Within DFT-PBE, ordered Ga0.5Al0.5BO3 in R-3 is found to have a volume of 8.5 Å³ per atom. Within rev-vdW-DF2, PdBr4 in Cmmm is found to have a formation energy of -0.18 eV per atom. Na4Sn5Bi3 in R3m was studied in DFT-r2SCAN, where its density equals 5.52 g/cm³, its energy above competing phases equals 30 meV/atom, its cohesive energy equals 2.51 eV/atom and its states at Fermi level equals 0.13 per eV per atom. Within DFT (LDA), Na6Si2O7 in P1 is found to have a formation energy of -2.41 eV per atom. As measured, Na6Si2O7 (phase not stated) has a formation enthalpy of -3632 kJ/mol, or -2.5095 eV/atom (298 K).